First-principles data

Calculations on the reaction O-SiMe3* + AlMe3 → O-AlMe2* + SiMe4 (inhibitor's displacement; following O-H* + SiMe3(NMe2) → O-SiMe3* + HNMe2; the grafted Si is bonded to one O of the surface) on hydroxylated α-Al2O3(0001) with 15.3 bridging OH/nm² (lateral cell area of 1.37 nm²) with ωB97M-V//r²SCAN+rVV10 (remark: not checked against measurements; a higher saddle may lie on the way; other bonds change too) yield a barrier height referenced to the adsorbed state of 2.23 eV, a ΔE_TS with reactants at infinite separation as reference of 1.56 eV, an activation energy of the reverse reaction starting from the adsorbed products of 3.11 eV and an overall activation energy, largest rise from any state to a later one, with desorption included of 2.23 eV.

Calculations on the reaction Ru(tmm)(CO)3 → RuC7H6O3(CH3)* (in which the surface's Si-C bond parts, with what it took from the surface in brackets; Ru(tmm)(CO)3 = tricarbonyl(trimethylenemethane)ruthenium) on a-SiO2 (4.1 Si-CH3/nm²) (slab cell with a surface area of 1.45 nm²) with rev-vdW-DF2//r²SCAN+rVV10 (remark: r2SCAN+rVV10 missed its lab check on barriers; may include the release of crowding strain; one patch of a glass that a learned potential made; the saddle may be that of another motion; the slab may have a lower form) yield a surface reaction barrier starting from the adsorbed state of 3.39 eV and a ΔE‡ relative to the separated reactants of 2.91 eV.

With rev-vdW-DF2//r²SCAN+rVV10, we obtain for the reaction CH3* + H* → CH4(g) (recombinative desorption) at two neighbouring rebonded atoms at a step's foot (Ge-CH3 and Ge-H) on otherwise Cl-passivated Si(001)-2×1 surface with rebonded SB steps (lateral cell area of 4.73 nm²) (remark: r2SCAN+rVV10 missed its lab check on barriers; a state with two lone dangling bonds may have a lower, spin-polarized form) an E_a of 2.17 eV and an activation energy of the reverse reaction starting from the adsorbed products of 1.23 eV.

With optB88-vdW//r²SCAN+rVV10, we obtain for the reaction O-H* + AlMe2(OiPr) → O-AlMe2* + iPrOH (AlMe2(OiPr) = isopropoxodimethylaluminium) on amorphous HfO2 with 6.7 OH/nm² (slab cell with a surface area of 1.19 nm²) (remark: r2SCAN+rVV10 missed its lab check on barriers; includes a rearrangement of the surface; one patch of a glass that a learned potential made) a surface reaction barrier starting from the adsorbed state of 0.46 eV.

With rev-vdW-DF2//r²SCAN+rVV10, we obtain for the reaction GeH4(g) + Cl* → H* + GeH3Cl(g) (exchange with a surface group; the two bonds swap partners) at a surface Ge atom on Cl-covered Ge(111) (lateral cell area of 1.25 nm²) (remark: not checked against measurements) a barrier height referenced to the adsorbed state of 1.65 eV, a ΔE_TS with reactants at infinite separation as reference of 1.52 eV, an activation energy of the reverse reaction starting from the adsorbed products of 1.74 eV and an overall activation energy, largest rise from any state to a later one, with desorption included of 1.65 eV.

Calculations on the reaction Ru(EtCp)(NC4H4) → Ru(EtCp)* + NC4H4* (Ru(EtCp)(NC4H4) = (ethylcyclopentadienyl)(pyrrolyl)ruthenium) on bare C54 TiSi2(001) surface (slab cell with a surface area of 1.57 nm²) with optB88-vdW//r²SCAN+rVV10 (remark: r2SCAN+rVV10 missed its lab check on barriers; a higher saddle may lie on the way; the adsorbed molecule has a nearly broken bond; the slab has a lower form) yield a surface reaction barrier starting from the adsorbed state of 0.47 eV.

With optB88-vdW//r²SCAN+rVV10, we obtain for the reaction Hf(NMe2)4 → C8H23HfN4* + H* (by C-H scission, with the H going to the surface's N; Hf(NMe2)4 = tetrakis(dimethylamido)hafnium) on clean TiN(100) (slab cell with a surface area of 1.16 nm²) (remark: r2SCAN+rVV10 missed its lab check on barriers; crowded by its periodic images) a surface reaction barrier starting from the adsorbed state of 1.42 eV and a ΔE‡ relative to the separated reactants of -1.39 eV.

Calculations on the etch step (*Si)3Si(CH3) + HCl(g) → (*Si)2SiCl(CH3) + *SiH (HCl breaking the Si-Si back bond) on (111)-oriented Si with 100% of its top-layer atoms carrying one CH3 apiece (1.15 nm² slab model) with HSE06-D3(BJ)//r²SCAN+rVV10 with a ωB97M-V cluster correction (remark: r2SCAN+rVV10 missed its lab check on barriers) yield an E_act (adsorbed reactants → TS) of 2.27 eV, a saddle-point energy relative to the separated-reactant asymptote of 2.14 eV and a back-reaction barrier of 1.28 eV.

With r²SCAN+rVV10, we obtain for the reaction As (adatom) + Si (top layer) → As (top layer) + Si (adatom) (an adatom's exchange into the top layer) on clean Si(001)-(2×1) under −1.5% biaxial strain (lateral cell area of 2.29 nm²) (remark: not checked against measurements) an E_a of 1.10 eV and a reverse barrier height E_b,rev of 1.04 eV.

With HSE06-D3(BJ)//r²SCAN+rVV10, we obtain for the reaction H* + H* → H2(g) (recombinative desorption) at neighbouring atoms of two dimers in one row (Si-H and Si-H) on otherwise clean Si(001)-2×1 in which the first atom's dimer partner is one Sn atom (lateral cell area of 2.36 nm²) (remark: r2SCAN+rVV10 missed its lab check on barriers) an E_a of 2.01 eV and an activation energy of the reverse reaction starting from the adsorbed products of 0.32 eV.

Calculations on the reaction MoOCl4 → MoOCl3* + Cl* (dissociative adsorption) on clean Ir(111) (lateral cell area of 1.02 nm²) with RPBE//r²SCAN+rVV10 (remark: r2SCAN+rVV10 missed its lab check on barriers; a higher saddle may lie on the way; a lower path may exist; the saddle covers only a later part of the step) yield an energy barrier measured from the start of the path of 0.00 eV, a ΔE_TS with reactants at infinite separation as reference of -0.67 eV and a reverse barrier height E_b,rev of 0.29 eV.

Calculations on the reaction SiMe3(NMe2) → SiMe3* + NMe2* (SiMe3(NMe2) = (dimethylamino)trimethylsilane) on clean Cu(110) (slab cell with a surface area of 1.08 nm²) with optB88-vdW//r²SCAN+rVV10 (remark: r2SCAN+rVV10 missed its lab check on barriers; a lower path may exist) yield a surface reaction barrier starting from the adsorbed state of 1.59 eV and a ΔE‡ relative to the separated reactants of 0.55 eV.